- diffusion of the pair of substitutional W and a vacancy on Al sites along the Σ5 (310)[001] symmetric tilt grain boundary in CsCl-type RhAl: PBEsol (remark: not checked against measurements; not relaxed in its magnetic state) diffusion barrier along [001] 1.95 eV, lowest activation energy for migration along the boundary minus that in the bulk -1.74 eV, migration barrier in the easiest direction minus the bulk's, plus the segregation energy -3.04 eV
- h-BN, Al at the B position neighboring Si at the B position, at the measured lattice, charge 0, spin 1/2, about C1 symmetry, nucleus: Al with 4 N at 1.75 to 2.07 Å, part of the defect, 2.78 Å from the atom with the most spin: HSE06 e²qQ/h of ²⁷Al 18.2 MHz, ηQ 0.10, net spin within the atom's Voronoi cell 0.002 electrons, Nd↑ − Nd↓ in the atom's PAW sphere 0.001 electrons
- non-crystalline SiO2 bearing 4.1 surface OH groups per nm², reaction O-H* + O-Mg(OH)* → (O)2Mg* + H2O (condensation; following O-H* + MgCp2 → O-Mg(C5H5)* + CpH and then O-Mg(C5H5)* + H2O → O-Mg(OH)* + CpH; the grafted Mg is bonded to one O and two OH of the surface), 1.45 nm² supercell: r2SCAN+rVV10 (remark: one patch of a glass that a learned potential made; the starting surface has a lower form) zero-point energy correction to the activation energy -0.08 eV, ZPVE correction to the reaction energy to the separated products -0.07 eV
- gas-phase ion-pair formation e⁻ + Y(OH)(OEt)2 → Y(OH)(OEt)⁺ + OEt⁻ + e⁻: CCSD(T)//ωB97X-D3(BJ) (remark: not checked against measurements) thermochemical threshold Eth(0 K) 8.74 eV
- missing O atom with F added near the Al2O3/4H-SiC(0001) interface, 0.8 Å into the a-Al2O3 from interface 1, (0001) Si face of 4H-SiC in contact with Al2O3: HSE06 (remark: one site in one model; this method missed its lab check) isotropic part of the 27Al hyperfine tensor at the atom with the largest spin, charge state 0 1044.2 MHz
- zinc- and zirconium-codoped wurtzite AlN, with 8.33% and 8.33% of cation sites occupied, respectively, film orientation (0001), -1% biaxial strain, single quasi-random Al40Zn4Zr4N48 supercell, lowest unconstrained path located for switching 48 formula units: r2SCAN (remark: not checked against measurements) ferroelectric switching barrier 83.3 meV per formula unit
- monoclinic ZrO2, Mo at the Zr position, charge +1, spin 1/2, about C1 symmetry, nucleus: Mo with 7 O at 1.88 to 2.31 Å, part of the defect and with the most spin: HSE06 net spin within the atom's Voronoi cell 0.824 electrons, PAW-sphere s spin population of the atom 0.004 electrons, atomic p spin population ρp (PAW sphere) 0.001 electrons, Nd↑ − Nd↓ in the atom's PAW sphere 0.765 electrons, f-projected spin magnetization within the atom's PAW sphere 0.001 electrons
- 3C-SiC in F-43m, B on C's site next to B on C's site, 3C polytype, charge -1, spin 1/2, about C2v symmetry, nucleus: C with 4 Si at 1.88 to 1.89 Å, 6.19 Å from the atom with the most spin, mean of 2 alike: HSE06 isotropic ¹³C hyperfine coupling constant 2.07 MHz, ¹³C anisotropic hyperfine parameter b (A∥ = a + 2b) 1.24 MHz, net spin within the atom's Voronoi cell 0.010 electrons, atomic p spin population ρp (PAW sphere) 0.006 electrons
- wurtzite AlN(0001) thin-film capacitor with its top and bottom Pt(111) electrodes shorted together, 8 cation planes thick, fcc Pt strained to fit the film, single domain, with 1/3 F added for each outermost cation at its top interface, at the bottom electrode: PBEsol with a finer k-mesh on r2SCAN+rVV10 geometries (remark: the same calculation in r2SCAN+rVV10 missed its lab check; an electrode reconstructed; an interface reacted; includes any change in the interface's bonding) change in electron Schottky barrier height on polarization reversal (P away from minus toward the electrode) -0.09 eV
- amorphous indium-gallium oxide (1:2 In:Ga), In atom (bonded to 4 O; to 5 O without the defect; 2.69 Å from the defect) at an O vacancy (charge 0; the missing O was bonded to 2 In and 1 Ga; nearest metals In at 1.6 Å, Ga at 1.8 Å, In at 2.7 Å, Ga at 3.0 Å and Ga at 3.3 Å): HSE06 on r2SCAN geometries (remark: such values missed their lab check, which had only other elements; a learned potential made the glass) nuclear quadrupole interaction constant C_Q(¹¹⁵In) 296 MHz
- amorphous-phase Ga2O3, O atom (bonded to 3 Ga; 3.63 Å from the defect) (the lower in shift of 2 such) at an O vacancy (charge +2; the missing O was bonded to 3 Ga; nearest metals Ga at 1.7 Å, Ga at 2.1 Å, Ga at 2.8 Å, Ga at 3.1 Å and Ga at 3.6 Å): r2SCAN (remark: not checked against measurements; a learned potential made the glass; includes a lasting rearrangement of the glass; without the cell's charged background, about 0.2 eV higher per unit of positive charge; with the core hole its sign may differ) initial-state O 1s core-level binding energy shift relative to the O average in the defect-free film 0.28 eV, initial-state O 1s core-level shift (CLS) from the same atom's binding energy in the pristine structure 0.62 eV
- CHCHCHCC + O → CCHCHCC + OH reaction with all species adsorbed on Ir(100): r2SCAN+rVV10//rev-vdW-DF2 (remark: the same calculation in rev-vdW-DF2 missed its lab check; a lower minimum lies just before the saddle) activation barrier with respect to the separately adsorbed reactants 0.53 eV